Simulation summary

Crystal  Case  Theory  Remark  Result
CuAl₂(001) (θ phase, Al termination) with S on one top-plane Al site  -  rev-vdW-DF2  metastable, as the impurity lies lower away from the site  height of S above the clean surface's top atoms 0.22 Å; displacement of S from the lattice site 0.31 Å; distance from S to the nearest Al 2.38 Å; distance from S to the nearest Cu 2.45 Å; Bader charge of S -1.06 e; largest displacement of a host atom 0.55 Å
δ-Ni₂Si(100) slab with one atom of its terminating Ni plane replaced by S  indexed with b < a < c, S off-site after relaxation  rev-vdW-DF2  run without spin, though it may be magnetic; metastable, as the impurity lies lower away from the site  height of S above the clean surface's top atoms 0.95 Å; displacement of S from the lattice site 2.08 Å; distance from S to the nearest Ni 2.18 Å; distance from S to the nearest Si 2.19 Å; Bader charge of S -0.79 e; largest displacement of a host atom 0.33 Å
S in place of one Si atom 2.1 Å below the Ru/Si-terminated CsCl-type RuSi(110) surface  -  rev-vdW-DF2  -  height of S above the clean surface's top atoms -1.88 Å; displacement of S from the lattice site 0.22 Å; distance from S to the nearest Ru 2.27 Å; Bader charge of S -0.33 e; largest displacement of a host atom 0.14 Å
S in place of one W atom 2.2 Å below the W(110) surface  -  rev-vdW-DF2  -  height of S above the clean surface's top atoms -1.75 Å; displacement of S from the lattice site 0.46 Å; distance from S to the nearest W 2.39 Å; Bader charge of S -0.85 e; largest displacement of a host atom 0.09 Å
adatom of sulfur on the (111)-oriented copper surface  2.0 S/nm², most stable site  rev-vdW-DF2  -  height of S above the clean surface's top atoms 1.67 Å; distance from S to the nearest Cu 2.23 Å; Bader charge of S -0.53 e
subsurface interstitial S under the Rh(111) surface  1.8 S atoms/nm², most stable site up to 2.15 Å deep  rev-vdW-DF2  a host atom moved far off its site  height of S above the clean surface's top atoms -0.24 Å; distance from S to the nearest Rh 2.09 Å; Bader charge of S -0.20 e
single S-for-Ta substitution 0.8 Å under the terminating Si plane of TaSi₂(101̄2)  S displaced from the lattice site after relaxation  rev-vdW-DF2  metastable, as the impurity lies lower away from the site  height of S above the clean surface's top atoms 1.21 Å; displacement of S from the lattice site 2.24 Å; distance from S to the nearest Si 2.19 Å; Bader charge of S -1.08 e; largest displacement of a host atom 0.85 Å
S in place of one Si atom in the top plane of the Si-terminated C54-TiSi2(111) surface  axes a < b < c  rev-vdW-DF2  the clean surface is partly reconstructed  height of S above the clean surface's top atoms 0.19 Å; displacement of S from the lattice site 0.79 Å; distance from S to the nearest Ti 2.45 Å; distance from S to the nearest Si 2.67 Å; Bader charge of S -0.97 e; largest displacement of a host atom 0.24 Å